With a learned potential, we obtain for SiB2O5 (C2) an energy of the lowest competing structure found in a search relative to this crystal (both relaxed with a machine-learning potential, not DFT) of 1 meV/atom.
With a learned potential, we obtain for Li2YF5 (Pmmn) an energy of the lowest competing structure found in a search relative to this crystal (both relaxed with a machine-learning potential, not DFT) of -24 meV/atom.
Calculations on ordered La3In0.5Ga0.5 (P4/mmm) with a learned potential yield an energy of the lowest competing structure found in a search relative to this crystal (both relaxed with a machine-learning potential, not DFT) of -2 meV/atom.
With a learned potential, we obtain for sodium metasilicate (Cmc2_1) an energy of the lowest competing structure found in a search relative to this crystal (both relaxed with a machine-learning potential, not DFT) of 34 meV/atom.